Simulation summary

formula  case  functional  remark  infrared intensity (per cell, field normal to the surface) [km/mol]
α-cristobalite SiO2(101) with 4.9 single silanols per nm²  band of the O-C stretch of CH3 bonded to O (mixed with the bend of OH bonded to Hf and Si; the lower in wavenumber of 2 such; one mode per cell) at the reacting site after the step O-Hf(OMe)3* + H2S → O-Hf(OMe)2(SH)* + MeOH (earlier: Hf(OMe)4 monomer binds at O-H and loses OMe as MeOH), 1.6 nm² cell  r²SCAN+rVV10  not checked against measurements; the product may have lower forms  0.0